Formula & Symmetry & System & Method & Remark & Result \\
\hline
Ti$_{3}$VO$_{8}$ & #6 & - & LDA+U & - & largest local spin magnetic moment μ$_{spin}$ 0.739 μ_B \\
Hf$_{4}$NiP & #124 & (1 0 1) slab, 6.0 Å slab & PET-OMat-S (machine-learned potential) & - & γ$_{surf}$ 1.70 J m⁻² \\
Ge$_{2}$P$_{2}$Te & #164 & - & rSCAN & - & computed band gap E$_{g}$ 0.00 eV \\
In$_{3}$NAs$_{2}$ & #156 & (11$\bar{2}$0) slab, 8.1 Å slab & GGA-PBE & doubtful: it includes the strain energy of another functional's geometry & γ$_{surf}$ 0.22 J m⁻² \\